Computed values

magnesium adatom on silver (111) / r2SCAN+rVV10 / distance to the nearest Ag atom (at its lowest site): 2.71 Å / height above the clean surface's outermost atom (at its lowest site): 2.08 Å / Bader charge (at its lowest site): 0.98 e / magnitude of its Hirshfeld spin moment (at its lowest site): 0.00 μB / energy in the hcp hollow less that in the fcc hollow: 0.003 eV
a single W adatom on two layers of pseudomorphic Ag on Ru(0001) / r2SCAN+rVV10 (remark: the adatom is metastable, as it's lower once it enters or rearranges the surface; the adatom is partly embedded, or the surface buckles under it; the added element's arrangement is assumed) / distance to the nearest Ag atom (at its lowest site): 2.61 Å / height above the clean surface's outermost atom (at its lowest site): 2.00 Å / magnitude of its Hirshfeld spin moment (at its lowest site): 3.96 μB